With r2SCAN+rVV10, we obtain for Ti3Ru3SiP2 (P-62m) a modulus of elasticity in shear of 113 GPa and an elastic modulus of 292 GPa.
Calculations on MgGeTeO6 (P312) with DFT (r2SCAN) yield a modulus of elasticity in shear of 127 GPa and an elastic modulus of 316 GPa.
Calculations on MgAl2SiP4 (I-4) with r2SCAN+rVV10 yield a modulus of elasticity in shear of 44 GPa and an elastic modulus of 114 GPa.
Calculations on Fe2CoNi (P2/m) with DFT (r2SCAN) yield a modulus of elasticity in shear of 89 GPa and an elastic modulus of 231 GPa.
Calculations on ScMo(BO3)2 (R-3) with DFT (r2SCAN) yield a modulus of elasticity in shear of 81 GPa and an elastic modulus of 212 GPa.
With DFT (r2SCAN), we obtain for Sc2AsSe (P4/mmm) a modulus of elasticity in shear of 61 GPa and an elastic modulus of 149 GPa.
With r2SCAN+rVV10, we obtain for Cu3InS4 (I-42m) a modulus of elasticity in shear of 21 GPa and an elastic modulus of 58 GPa.
Calculations on Sc2GaAl5 (I4/mmm) with DFT (r2SCAN) yield a modulus of elasticity in shear of 77 GPa and an elastic modulus of 181 GPa.
Calculations on Sc4AlO3 (P63/mmc) with DFT (r2SCAN) yield a modulus of elasticity in shear of 99 GPa and an elastic modulus of 240 GPa.
With DFT (r2SCAN), we obtain for Cs3Fe4Co2As6 (Immm) a modulus of elasticity in shear of 24 GPa and an elastic modulus of 59 GPa.
Calculations on SiC (silicon carbide) (P-3m1) with DFT (r2SCAN) yield a modulus of elasticity in shear of 192 GPa and an elastic modulus of 448 GPa. As measured, SiC (phase not stated) has a shear modulus of 192 GPa (ceramic, armour-grade tile, density 3.154 g/cm3, ultrasonic). As measured, SiC (α (mainly 6H), P63mc) has a Young's modulus of 453 GPa (ceramic, hot-pressed, Al-based sintering aid, ultrasonic wave speeds).
Calculations on Sr2ScGaO5 (Ima2) with DFT (r2SCAN) yield a modulus of elasticity in shear of 63 GPa and an elastic modulus of 162 GPa.
With DFT (r2SCAN), we obtain for ScTiTaMoC4 (P63mc) a modulus of elasticity in shear of 191 GPa and an elastic modulus of 465 GPa.
With DFT (r2SCAN), we obtain for V2BeC2 (P6_3/mmc) a modulus of elasticity in shear of 162 GPa and an elastic modulus of 398 GPa.
With r2SCAN+U, we obtain for CdZnNi2Pt2O8 (C222_1) a modulus of elasticity in shear of 49 GPa and an elastic modulus of 134 GPa.
Calculations on GeSi2As (P-3m1) with r2SCAN+D4 yield a modulus of elasticity in shear of 35 GPa and an elastic modulus of 84 GPa.
With r2SCAN+rVV10, we obtain for Hg4Sn23 (I-43m) a modulus of elasticity in shear of 23 GPa and an elastic modulus of 58 GPa.
With DFT (r2SCAN), we obtain for cubic iron(II) disulfide a modulus of elasticity in shear of 145 GPa and an elastic modulus of 332 GPa. Measurements on FeS2 (Pa-3) find a shear modulus of 132.5 GPa (pyrite) and a Young's modulus of 286.8 GPa (pyrite, 298 K, average value).
Calculations on Rb2CdSnTe4 (I-42m) with r2SCAN+rVV10 yield a modulus of elasticity in shear of 12 GPa and an elastic modulus of 31 GPa.
Calculations on LiMoO3 (Cc) with r2SCAN+U yield a modulus of elasticity in shear of 89 GPa and an elastic modulus of 220 GPa.
Calculations on K3V5O14 (potassium pentavanadate) (P-1) with DFT (r2SCAN) yield a modulus of elasticity in shear of 7 GPa and an elastic modulus of 18 GPa.
With r2SCAN+rVV10, we obtain for CaYBiTe2 (P4/nmm) a modulus of elasticity in shear of 31 GPa and an elastic modulus of 77 GPa.
Calculations on CuAl4 (I4/mmm) with DFT-PBEsol yield a modulus of elasticity in shear of 42 GPa and an elastic modulus of 111 GPa.
Calculations on Sc4Ru5In (R-3m) with DFT (r2SCAN) yield a modulus of elasticity in shear of 70 GPa and an elastic modulus of 183 GPa.